Computed values

HfTiVN3 (P3m1), +1.6% biaxial strain in the (11-20) plane / PBE (remark: doubtful) / density of states within about 0.2 eV of the Fermi level: 0.533 states/eV per atom / energy relative to the unstrained cell: 8.164 meV/atom / mean in-plane stress, positive in tension: 8.032 GPa
HfSiC₂ (P6₃mc, no. 186), 5 GPa / HSE06@PBE / calculated smallest direct gap: 1.788 eV
PtNi₃Ge₄ (Cmmm, no. 65), 6 GPa / WC / calculated band gap: 0.00 eV
Ga₄TeSe₂S (P3m1, no. 156), ordering with P3m1 symmetry, 12% of pairs unlike / MACE-MPA-0+D3(BJ) (machine-learned potential) / volume: 25.1 Å³ per atom
SrPtZn (Ima2), -0.8% biaxial strain in the (001) plane / PBE / volume: 22.5 Å³ per atom
K₂AgGaH₆ (Fm3̄m, no. 225), 3 GPa / rSCAN / density of states within about 0.2 eV of the Fermi level: 0.085 states/eV per atom
Mg₂ZnO₃ (P3̄m1, no. 164), uniaxial [0001] strain of -2.4% / BLYP / calculated band gap: 3.02 eV
HfSnS₄ (Imma, no. 74) / r2SCAN / hole mass (harmonic mean over directions): 0.739 m_e
CaSn₃Se₂S₂ (P4/mmm, no. 123), +2% equibiaxial strain in (001) / PBEsol / strain normal to the (001) plane: -0.476 %
AlB₃P₄ (C2/m, no. 12) / r2SCAN / density of states within about 0.4 eV of the Fermi level: 0.064 states/eV per atom
InGa₂AlAs₄ (Cm, no. 8), uniaxial [001] strain of +0.75% / TASK / hole mass (harmonic mean over directions): 0.193 m_e
Ti2S3Se, sheet, -2% uniaxial strain along a shortest lattice vector / GFN1-xTB (tight binding) / energy relative to the unstrained cell: 2.177 meV/atom / uniaxial stress, positive in tension: -0.981 N/m